DFT results

r²SCAN gives Y2HfO5 (space group Cmcm) a crystal density of 5.84 g/cc, an E_hull (compound itself excluded from the hull) of 50 meV atom⁻¹ and an E_coh of 7.43 eV atom⁻¹.

r²SCAN gives NbGaGe (space group #63) a volume of 16.3 Å3/atom.